1. SiC (Imm2), (010) plane strained biaxially by +2.25%, remaining dimensions unchanged: GFN1-xTB (tight binding) energy relative to the unstrained cell 16.33 meV/atom, mean in-plane stress, positive in tension 9.550 GPa
2. K<sub>3</sub>Cs<sub>5</sub>S<sub>2</sub>Se<sub>2</sub> (Cm), uniaxial strain ε = -2.4% along [100]: DFT-r2SCAN energy relative to the unstrained cell 0.976 meV/atom, uniaxial stress, positive in tension -0.298 GPa